Computed values

r2SCAN+rVV10 predicts that the (001) surface of Pd4AgTe (space group P21/m) has a surface energy of 0.87 J m⁻².

hybrid DFT (HSE06) gives Mg₂O(SO₄) (space group No. 12) a calculated band gap of 6.51 eV.

DFT (r2SCAN) gives Y3In5O12 (space group Ia-3d) a net magnetic moment μ of 0.00 μ_B/atom.

diffusion Monte Carlo on cohesion (with LDA's fixed nodes, against r2SCAN) predicts that lithium sulphide (space group No. 194) has a diffusion Monte Carlo correction to the cohesive energy of 0.05 eV per atom.